Within B2GP-PLYP-D3(BJ)//ωB97X-D3(BJ), gaseous SF2 (name: sulfur difluoride) is found to have an IE_ad of 9.94 eV and an adiabatic electron affinity (AEA) of 1.59 eV. Within ωB97M-V//ωB97X-D3(BJ), gaseous CF3CF2CF2CF2CF2 (remark: not checked against measurements) is found to have an IE_ad of 8.77 eV. Within ωB97M-V//ωB97X-D3(BJ), gaseous GeMe2(OSiMe3) (name: dimethyl(trimethylsiloxo)germanium) (remark: not checked against measurements) is found to have an IE_ad of 6.16 eV. Within ωB97M-V//ωB97X-D3(BJ), gaseous CrO2H (name: hydridodioxochromium) (remark: not checked against measurements) is found to have an ionization energy (adiabatic, cation rearranged) of 7.05 eV.